[DFT-LDA] Ti6PdSb (space group Pm-3, #200), magnesium atom occupying a titanium lattice site, x_Mg = 16.7%: electronic DOS in a window of about ±0.4 eV centered on the Fermi energy = 1.097 states/eV per atom
[HSE06 hybrid DFT] Ca4LaSe5 (space group I4/mmm), neutral Se vacancy (next to 2 Ca and 4 La), 30-atom cell: electronic DOS in a window of about ±0.4 eV centered on the Fermi energy = 0.208 states/eV per atom
[HSE06 hybrid DFT] Y4Ni2Si3Ge (space group Cm, #8): electronic DOS in a window of about ±0.4 eV centered on the Fermi energy = 0.396 states/eV per atom, degree of spin polarisation around EF = 26.18 %, largest local magnetic moment (spin contribution) = 0.183 Bohr magnetons
[OFR2] Cu3AsSe4 (space group I-42m, #121): electronic DOS in a window of about ±0.4 eV centered on the Fermi energy = 0.388 states/eV per atom